Computed values

Crystal & System & Method & Total spin-up minus spin-down population of the Hf atoms [electrons] & Total spin-up minus spin-down population of the Nb atoms [electrons] & Total spin-up minus spin-down population of the O atoms [electrons] & Total spin-up minus spin-down population of the Zr atoms [electrons] \\
\hline
monoclinic hafnium oxide & complex of substitutional Nb on the Hf site and substitutional Zr on the Hf site (Nb_Hf–Zr_Hf), q = -1, S = 1, approximate C1 symmetry & PBEsol on HSE06 geometries & 0.17 & 1.30 & 0.48 & 0.04 \\